Computed values

LAK on r²SCAN geometries predicts that an O atom (bonded to 1 In, 1 Ga and 1 Zn at 1.84 to 2.14 Å) in low-density amorphous InGaZnO$_{4}$ (4.75 g/cm³) (pristine, quenched model 8) (remark: such values missed their lab check; a learned potential made the glass) has a NQCC C_Q for ¹⁷O of 5.29 MHz.